Within r2SCAN+rVV10, an N atom (bonded to N) of intact adsorbed N2 on bare CoSi2(111), ending in a Si-Co-Si trilayer (coverage 0.91 per nm²) is found to have a N-N bond distance of 1.11 Å and a z coordinate relative to the highest non-hydrogen atom of the slab without adsorbate of 2.7 Å.
N on O's site next to N on O's site in monoclinic HfO2 (P21/c) (charge +2, at a 3-fold site of O, C1 symmetry) was studied in PBEsol at r2SCAN's lattice (remark: the ground state's spin is unsure), where its N–N bond length at the defect equals 1.269 Å.